ωB97M-V//ωB97X-D3(BJ) gives gaseous GaCl2(NH2) (name: amidodichlorogallium) an ionisation energy (vertical) of 10.42 eV.
ωB97M-V//ωB97X-D3(BJ) predicts that gaseous Mn(CO)3 (name: tricarbonylmanganese) (remark: not checked against measurements) has an ionisation energy (vertical) of 6.79 eV and a vertical electron affinity (VEA) of 0.87 eV.
B2GP-PLYP-D3(BJ)//ωB97X-D3(BJ) predicts that gaseous BeF2 (name: beryllium difluoride) (remark: not checked against measurements) has an ionisation energy (vertical) of 15.31 eV and an IE_ad of 15.02 eV.
CCSD(T)//ωB97X-D3(BJ) gives gaseous ClF5 (name: chlorine pentafluoride) (remark: not checked against measurements) an ionisation energy (vertical) of 13.41 eV, an IE_ad of 12.71 eV, a vertical electron affinity (VEA) of 1.15 eV, an EA_adiab of 3.94 eV and an anion VDE of 6.15 eV.
B2GP-PLYP-D3(BJ)//ωB97X-D3(BJ) gives gaseous S(OH)(OEt) (name: ethoxo(hydroxo)sulfur) (remark: not checked against measurements) an ionisation energy (vertical) of 8.80 eV, an IE_ad of 8.19 eV, an adiabatic EA with rearrangement of the anion of 1.26 eV and a VDE of the rearranged anion of 2.00 eV.
PBE0-D3(BJ)//ωB97X-D3(BJ) predicts that gaseous IF7 (name: iodine heptafluoride) (remark: not checked against measurements) has an ionisation energy (vertical) of 13.66 eV, a first adiabatic ionization energy (cation fragmented but still loosely held together) of 11.77 eV, a vertical electron affinity (VEA) of 3.69 eV, an EA_adiab of 4.95 eV and an anion VDE of 5.70 eV.
B2GP-PLYP-D3(BJ)//ωB97X-D3(BJ) gives gaseous TaMe5 (name: pentamethyltantalum) (remark: not checked against measurements) an ionisation energy (vertical) of 8.84 eV, an adiabatic ionization energy (rearranged cation) of 7.60 eV, a vertical electron affinity (VEA) of 0.08 eV, an EA_adiab of 0.36 eV and an anion VDE of 0.72 eV.
B2GP-PLYP-D3(BJ)//ωB97X-D3(BJ) predicts that gaseous B(OMe)2 (name: dimethoxoboron) (remark: not checked against measurements) has an ionisation energy (vertical) of 7.82 eV, an IE_ad of 5.93 eV, a vertical electron affinity (VEA) of 0.08 eV, an EA_adiab of 0.35 eV and an anion VDE of 0.70 eV.
CCSD(T)//ωB97X-D3(BJ) predicts that gaseous MgCl(NH2) (name: amidochloromagnesium) (remark: not checked against measurements) has an ionisation energy (vertical) of 9.27 eV, an IE_ad of 8.98 eV, a vertical electron affinity (VEA) of 0.19 eV, an EA_adiab of 0.62 eV and an anion VDE of 1.32 eV.
B2GP-PLYP-D3(BJ)//ωB97X-D3(BJ) gives gaseous SbOF3 (name: trifluorooxoantimony) (remark: not checked against measurements) an ionisation energy (vertical) of 12.27 eV, an IE_ad of 11.63 eV, a vertical electron affinity (VEA) of 1.70 eV, an EA_adiab of 2.80 eV and an anion VDE of 4.27 eV.
B2GP-PLYP-D3(BJ)//ωB97X-D3(BJ) predicts that gaseous IrBr(CO) (name: bromo(carbonyl)iridium) (remark: not checked against measurements) has an ionisation energy (vertical) of 9.40 eV, an IE_ad of 8.97 eV, a vertical electron affinity (VEA) of 3.33 eV, an EA_adiab of 3.51 eV and an anion VDE of 3.58 eV.
B2GP-PLYP-D3(BJ)//ωB97X-D3(BJ) gives gaseous AlMe2(Me-amd) (name: (N,N'-dimethylacetamidinato)dimethylaluminium) (remark: not checked against measurements) an ionisation energy (vertical) of 8.10 eV and an IE_ad of 7.78 eV.
r²SCAN-D4//ωB97X-D3(BJ) gives gaseous TiCl(OMe) (name: chloro(methoxo)titanium) (remark: not checked against measurements) an ionisation energy (vertical) of 7.34 eV, an IE_ad of 7.06 eV, a vertical electron affinity (VEA) of 0.65 eV, an EA_adiab of 0.69 eV and an anion VDE of 0.72 eV.
B2GP-PLYP-D3(BJ)//ωB97X-D3(BJ) gives gaseous Co(MeCp)H (name: hydrido(methylcyclopentadienyl)cobalt) (remark: not checked against measurements) an ionisation energy (vertical) of 8.29 eV, an adiabatic ionization energy (rearranged cation) of 6.98 eV, a vertical electron affinity (VEA) of 1.20 eV, an EA_adiab of 1.39 eV and an anion VDE of 1.39 eV.
B2GP-PLYP-D3(BJ)//ωB97X-D3(BJ) predicts that gaseous RhCp(CO)(PMe3) (name: carbonyl(cyclopentadienyl)(trimethylphosphine)rhodium) (remark: not checked against measurements) has an ionisation energy (vertical) of 6.76 eV and an IE_ad of 6.53 eV.
CCSD(T)//ωB97X-D3(BJ) gives gaseous SiClBrI (name: bromochloroiodosilyl radical) (remark: not checked against measurements) an ionisation energy (vertical) of 8.48 eV, a vertical electron affinity (VEA) of 2.16 eV, an EA_adiab of 3.12 eV and an anion VDE of 3.75 eV.
PBE0-D3(BJ)//ωB97X-D3(BJ) gives gaseous Zr(OiPr) (name: isopropoxozirconium) (remark: not checked against measurements) an ionisation energy (vertical) of 5.69 eV, an IE_ad of 5.63 eV, a vertical electron affinity (VEA) of 0.41 eV, an EA_adiab of 0.52 eV and an anion VDE of 0.64 eV.
r²SCAN-D4//ωB97X-D3(BJ) gives gaseous WCp2H (name: bis(cyclopentadienyl)hydridotungsten) (remark: not checked against measurements) an ionisation energy (vertical) of 6.06 eV, an IE_ad of 5.94 eV, a vertical electron affinity (VEA) of 0.40 eV, an EA_adiab of 0.58 eV and an anion VDE of 0.63 eV.
CCSD(T)//ωB97X-D3(BJ) gives gaseous HCN (name: hydrogen cyanide) an ionisation energy (vertical) of 13.85 eV and an IE_ad of 13.54 eV.
ωB97M-V//ωB97X-D3(BJ) gives gaseous Sn(OH) (name: hydroxotin) (remark: not checked against measurements) an ionisation energy (vertical) of 6.87 eV, an IE_ad of 6.68 eV, a vertical electron affinity (VEA) of 0.69 eV, an EA_adiab of 0.79 eV and an anion VDE of 0.86 eV.
PBE0-D3(BJ)//ωB97X-D3(BJ) predicts that gaseous InClBr2 (name: dibromochloroindium) (remark: not checked against measurements) has an ionisation energy (vertical) of 10.62 eV, an IE_ad of 10.16 eV, a vertical electron affinity (VEA) of 1.28 eV, an EA_adiab of 2.45 eV and an anion VDE of 3.36 eV.
r²SCAN-D4//ωB97X-D3(BJ) gives gaseous ZrCl3(NC4H8) (name: trichloro(pyrrolidino)zirconium) (remark: not checked against measurements) an ionisation energy (vertical) of 8.77 eV, an IE_ad of 8.00 eV, a vertical electron affinity (VEA) of 0.37 eV, an EA_adiab of 0.98 eV and an anion VDE of 1.52 eV.
r²SCAN-D4//ωB97X-D3(BJ) gives gaseous SiI(OMe) (name: iodo(methoxo)silicon) (remark: not checked against measurements) an ionisation energy (vertical) of 8.82 eV, an IE_ad of 8.45 eV, a vertical electron affinity (VEA) of 0.55 eV, an EA_adiab of 0.96 eV and an anion VDE of 1.35 eV.
B2GP-PLYP-D3(BJ)//ωB97X-D3(BJ) predicts that gaseous TiCl3(SMe) (name: trichloro(methanethiolato)titanium) (remark: not checked against measurements) has an ionisation energy (vertical) of 9.71 eV, an IE_ad of 9.22 eV, a vertical electron affinity (VEA) of 1.85 eV, an EA_adiab of 2.35 eV and an anion VDE of 2.63 eV.